DFT results

When an O vacancy holding one H in amorphous InGaZnO4 (cooled at 270 K/ps) (Fermi level at the conduction band minimum, against ½O2 and ½H2) is calculated with DD-PBE0 (remark: a learned potential made the glass; not checked against measurements; some of its traps are shallow in r2SCAN, and may ionise in a larger cell; at some sites another trap is over 1 eV lower), the formation energy spread (1σ) over sites at charge -1 is 0.58 eV.
We ran hybrid DFT (HSE06) on interstitial H in amorphous Ga-Sn-Zn oxide (Ga:Sn:Zn = 1:2:4) (Fermi level at the conduction band minimum, against ½H2) (remark: a learned potential made the glass; not checked against measurements) and found that its formation energy spread (1σ) over sites at charge +1 is 0.21 eV, its formation energy spread (1σ) over sites at charge -1 is 0.37 eV and its SD over sites of the formation energy E_f in the -1 charge state (non-hydride configurations excluded at -1) is 0.32 eV.
We ran DD-PBE0 on interstitial H in amorphous In-Sn oxide (In:Sn = 1:1) (Fermi level at the conduction band minimum, against ½H2) (remark: a learned potential made the glass; not checked against measurements; some of its traps are shallow in r2SCAN, and may ionise in a larger cell) and found that its formation energy spread (1σ) over sites at charge -1 is 0.37 eV.
We ran DFT (r2SCAN) on O-site vacancy in 9:1 In:Sn amorphous oxide (cation atomic ratio) (EF at the CBM, referenced to ½O2) (remark: a learned potential made the glass; not checked against measurements) and found that its formation energy spread (1σ) over sites at charge +2 is 0.64 eV.